Computed values

At the r²SCAN on HSE06 geometries level, C on N's site next to Sc on Al's site in wurtzite AlN [P63mc] (charge 0, spin 1/2, about C3v symmetry, nucleus: N with 4 Al at 1.88 to 1.90 Å, 2.93 Å from the atom with the most spin, mean of 3 alike) (remark: in a test radical the isotropic part was over 25% off the all-electron value) shows a ¹⁴N isotropic hyperfine coupling constant of 7.22 MHz and an axial part b of the ¹⁴N hyperfine interaction (A∥ = a_iso + 2b) of 2.67 MHz.